| Crystal | Symmetry | System | experiment | Theory | Remark | Result |
|---|---|---|---|---|---|---|
| L12 AuAg3 | Pm-3m | - | - | rSCAN | doubtful | average DOS within approximately ±0.2 eV of the Fermi level 0.256 states/eV per atom |
| In3Sn | I4/mmm | - | - | r2SCAN | - | average DOS within approximately ±0.2 eV of the Fermi level 0.417 states/eV per atom; average Fermi velocity 12.40 10⁵ m/s |
| TiTaO4 | Cmmm | - | - | LDA | - | average DOS within approximately ±0.2 eV of the Fermi level 0.615 states/eV per atom; maximum local spin moment 0.000 Bohr magnetons |
| Ga3SbS4 | I4/mmm | (001) plane strained biaxially by -3% | - | r2SCAN | doubtful | average DOS within approximately ±0.2 eV of the Fermi level 0.396 states/eV per atom |
| fluorite-type CoSi2 | Fm-3m | - | - | LDA | - | average DOS within approximately ±0.2 eV of the Fermi level 0.331 states/eV per atom; average Fermi velocity 7.683 10⁵ m/s |
| Ti2Nb2VN5 | I4mm | (100) plane strained biaxially by +1% | - | BLYP | - | average DOS within approximately ±0.2 eV of the Fermi level 0.580 states/eV per atom; mean in-plane normal stress in the tension-positive convention 4.152 GPa |
| AgLiO | P4/mmm | - | - | r2SCAN | - | average DOS within approximately ±0.2 eV of the Fermi level 0.070 states/eV per atom |
| delta-AuSn | P6_3/mmc | - | melting point 418 °C (thermal analysis) | PBEsol | - | average DOS within approximately ±0.2 eV of the Fermi level 0.326 states/eV per atom; average Fermi velocity 11.50 10⁵ m/s; melting point 640.8 K |